First-principles data

r²SCAN+rVV10 run on Fe2B(101)/YSF(10-10) interface (remark: this method failed a lab check: work of separation) finished: separation work = 0.899 J m-2